{"compound": "amorphous SiO2 with 4.1×10¹⁴ OH/cm²", "system": "reaction [C2H3O2]* + Hf(MeCp)2Me2 → Me* + [C2H3O2]Hf(MeCp)2Me (Hf(MeCp)2Me2 = dimethylbis(methylcyclopentadienyl)hafnium) at a full inhibitor layer of acetic acid (bound by AcOH + OH* → C2H3O2* + H2O; 3.4 per nm²), 10 Pa gas pressure, 1.45 nm² cell", "method": "transition-state theory on ωB97M-V//r²SCAN+rVV10", "remark": "not checked against measurements; an unconfirmed saddle; one patch of a glass that a learned potential made; the slab has a lower form; with estimated vibrations", "k_B T² d ln k/dT for the reaction from the adsorbed state at 250 °C [eV]": 1.43, "log10 of the rate constant from the adsorbed state in s⁻¹ at 250 °C": -1.4, "decadic logarithm of the reverse reaction rate constant, k in s⁻¹, at 250 °C": -6.0, "log10 of the reaction probability at 250 °C": -11.4}